crystal & space group & case & functional & result \\
\hline
MgSiO3 post-perovskite & Cmcm & Ti substituting for Mg, 1 in 10 & GGA-PBEsol & net spin moment of the cell 2 μB \\
Ta15Ru & Pm-3m & - & SG4 & density of states within about 0.4 eV of the Fermi level 1.183 states/eV per atom \\